DFT results

| Crystal | Symmetry | Case | Method | Remark | Result | lab value |
|---|---|---|---|---|---|---|
| hexagonal Na3Sb | P6_3/mmc | - | revTPSS | - | energy of formation -0.47 eV/atom | formation enthalpy = -219.5 kJ/mol, or -0.5687 eV/atom (298 K) |
| LaMg3Ni8 | R3m | - | r2SCAN with spin–orbit coupling | - | orbital moments (spins along c, La) -0.002 μB; orbital moments (spins along a, La) -0.002 μB | - |
| BaSr3Bi2O | I4mm | - | r2SCAN+rVV10 and r2SCAN | - | hole polaron mass 0.39 m_e | - |
| Ag2Au | C2/m | 197Au Mössbauer spectrum | DFT (r2SCAN) | - | quadrupole splitting (Au) 0.66 mm/s; field gradient Vzz (Au) 5.61 ×10²¹ V/m²; field gradient's asymmetry (Au) 0.85 | - |
| Co3Cr3Te2O16 | Cm | - | r2SCAN+U | - | other spins edge below the valence band top 0.61 eV; other spins edge above the conduction band bottom 1.36 eV | - |
| AlSiP | R3m | - | HSE06 with spin–orbit coupling | - | undoped Seebeck coefficient with scattering by density of states (900 K) 29 μV/K | - |
| RbKAuSb | Ama2 | 197Au Mössbauer spectrum | r2SCAN+rVV10 | - | quadrupole splitting (Au) -5.20 mm/s; field gradient Vzz (Au) -49.1 ×10²¹ V/m²; field gradient's asymmetry (Au) 0.01 | - |
| Hf2Ru3Sb2 | R3m | electrons | HSE06 with spin–orbit coupling | - | Seebeck coefficient at 300 K (doping 1e+18 per cm³) -756 μV/K; Seebeck coefficient at 300 K (doping 1e+19 per cm³) -558 μV/K; Seebeck coefficient at 300 K (doping 1e+20 per cm³) -363 μV/K; Seebeck coefficient at 300 K (doping 1e+21 per cm³) -188 μV/K | - |
| Mn2Fe4Ga2C | P4/mmm | - | DFT (r2SCAN) | - | elastic constant (C12) 17.8 GPa; elastic constant (C66) 34.6 GPa | - |
| Sc4AuAsSe2 | P2/m | 197Au Mössbauer spectrum | DFT (r2SCAN) | - | quadrupole splitting (Au) -2.05 mm/s; field gradient Vzz (Au) -17.4 ×10²¹ V/m²; field gradient's asymmetry (Au) 0.85 | - |
| VPd6Au | P4/mmm | - | r2SCAN with spin–orbit coupling | - | orbital moments (spins along c, V) 0.012 μB; orbital moments (spins along a, V) 0.006 μB | - |
| Li3CuO3 | P42/mnm | holes | HSE06 with spin–orbit coupling | The holes are so heavy that they may hop rather than move in bands, which the calculation assumes | Seebeck coefficient at 600 K (doping 1e+18 per cm³) 857 μV/K; Seebeck coefficient at 600 K (doping 1e+19 per cm³) 659 μV/K; Seebeck coefficient at 600 K (doping 1e+20 per cm³) 460 μV/K; Seebeck coefficient at 600 K (doping 1e+21 per cm³) 262 μV/K | - |
| CuAgAu | P2_1/m | - | DFT (r2SCAN) | - | field gradient Vzz (Au) -13.8 ×10²¹ V/m²; field gradient's asymmetry (Au) 0.02; quadrupole coupling size (Au) 183 MHz; highest NQR line (Au) 91.3 MHz | - |
| Si-I | - | native Si interstitial | hybrid DFT (HSE06) | - | transition level above valence band (0/-1) 1.07 eV; transition level below conduction band (0/-1) 0.08 eV | - |
| antifluorite Ir2P(100)/tetragonal HfH2(101) interface | - | - | r2SCAN+rVV10 | the work of separation and contact potential missed their lab checks | work of separation 4.62 J/m² | - |
| Pnma SrSnO3(001) on F-43m CdTe(110) | - | - | r2SCAN+rVV10 | - | work of separation 0.60 J/m²; interface dipole -0.43 eV | - |
| LaPtZn3 | Cmcm | - | DFT (r2SCAN) | - | field gradient's asymmetry (La) 0.29; field gradient Vzz (Pt) 35.1 ×10²¹ V/m²; field gradient's asymmetry (Pt) 0.41 | - |
| WMo2Te4Se2 | P3m1 | electrons | r2SCAN with spin–orbit coupling | The undoped crystal's own electrons and holes change the coefficient by 10 μV/K or more up to 10¹⁸ per cm³ at 600 K and up to 10¹⁹ at 900 K, and the second set's often at heavier doping and lower temperature too. Those values hang on the gap, and on giving electrons and holes the same relaxation time. r2SCAN usually makes a gap too narrow. HSE06 gives these bands a gap of 0.71 eV | highest power factor over relaxation time (300 K) 5.6 ×10¹⁰ W/(m K² s); highest power factor over relaxation time (600 K) 13 ×10¹⁰ W/(m K² s); highest power factor over relaxation time (900 K) 21 ×10¹⁰ W/(m K² s) | - |
| Hf4Rh5Ir | C2/m | 193Ir Mössbauer spectrum | DFT (r2SCAN) | - | quadrupole splitting (Ir) 3.88 mm/s; field gradient Vzz (Ir) 21.9 ×10²¹ V/m²; field gradient's asymmetry (Ir) 0.97 | - |
| melt-quenched amorphous Al0.4286N0.1429O0.4286 | - | Cu at an interstitial site, arithmetic mean over sites | hybrid DFT (HSE06) | this method failed its lab check in oxides; a learned potential made the glass | transition level above valence band (+1/-1) 3.73 eV; transition level below conduction band (+1/-1) 0.84 eV | - |
| C6H4BrCu2N5 | Cc | - | r2SCAN with spin–orbit coupling | The undoped crystal's own electrons and holes change the coefficient by 10 μV/K or more up to 10¹⁸ per cm³ at 900 K, and the second set's often at heavier doping and lower temperature too. Those values hang on the gap, and on giving electrons and holes the same relaxation time. r2SCAN usually makes a gap too narrow | undoped Seebeck coefficient (third, 600 K) 318 μV/K | - |
| BaAu2Al2 | C2/c | - | DFT (r2SCAN) | - | field gradient Vzz (Au) 35.4 ×10²¹ V/m²; field gradient's asymmetry (Au) 0.50 | - |
| NiAu2GaO4 | P-3m1 | - | DFT (r2SCAN) | - | Curie Weiss temperature 114 K | - |
| BaAuAs2 | Cmcm | 197Au Mössbauer spectrum | r2SCAN+rVV10 | - | quadrupole splitting (Au) -0.40 mm/s; field gradient Vzz (Au) -3.79 ×10²¹ V/m²; field gradient's asymmetry (Au) 0.22 | - |